Computed values

Q: What does r²SCAN give for an O atom (bonded to 4 In; 2.86 Å from the defect) at an O vacancy (charge +2; the missing O was bonded to 4 In; nearest metals In at 2.2 Å, In at 2.4 Å, In at 2.7 Å, In at 2.7 Å and In at 3.3 Å) in amorphous In-Ga oxide (In:Ga = 3:1) (remark: not checked against measurements; a learned potential made the glass; includes a lasting rearrangement of the glass; without the cell's charged background, about 0.2 eV higher per unit of positive charge; with the core hole its sign may differ)?
A: The initial-state O 1s core-level shift (CLS) from the mean O binding energy in the defect-free film is 0.60 eV and the initial-state oxygen 1s core-electron binding energy minus that of the same atom without the defect is 0.36 eV.

Task: estimate the RPBE//rev-vdW-DF2 result for the reaction Cu(hfac)(vtms)(g) + 8/3 NH3(g) → Cu(s) + vtms(g) + 3/2 C2H2(g) + 2 CO(g) + 4/3 N2(g) + 6 HF(g) (hfac: hexafluoroacetylacetonate, vtms: vinyltrimethylsilane, SiC5H12) (remark: this method missed its lab check, putting depositions too far uphill).
Answer: E_elec(products) − E_elec(reactants) 2.94 eV, reaction Gibbs energy at 200 °C with all gaseous species at partial pressures of 1 bar -3.82 eV, reaction Gibbs energy at 300 °C with all gaseous species at partial pressures of 1 bar -5.08 eV and reaction Gibbs energy at 400 °C with all gaseous species at partial pressures of 1 bar -6.35 eV

Task: estimate the G0W0@ωB97X-D3(BJ)//ωB97X-D3(BJ) result for gaseous WSCl2 (name: dichlorosulfidotungsten) (remark: not checked against measurements; a ground state's spin is unsure).
Answer: binding energy of the occupied level numbered 13 from the HOMO, degenerate sets counted once 25.1 eV

Q: What does RPBE on r²SCAN geometries give for V_N-mediated Pt_N diffusion in tetragonal N2TaTi in I4_1/amd (an ordered alloy) (remark: the same calculation in r2SCAN missed its lab check)?
A: The E_a for diffusion at constant c_v is 2.12 eV.